Formula, Symmetry, System, Theory, Result
Ba2Pt2Pd2As3, I-4m2, on the lattice of Ba2Pt2Pd2P3, GGA-PBEsol, compression modulus 151 GPa
Ga7N2P2Sb3, R3m, -, r²SCAN, E_form -0.05 eV/atom